Calculated properties

Q: What does hybrid DFT (HSE06) give for the (V_P + Sn_In) complex in zinc-blende indium(III) phosphide (charge +1, spin 1/2, about Cs symmetry) (remark: this charge is never the stable one)?
A: The integrated spin density summed over all In sites is 0.51 electrons, the integrated spin density summed over all P sites is 0.38 electrons and the integrated spin density summed over all Sn sites is 0.11 electrons.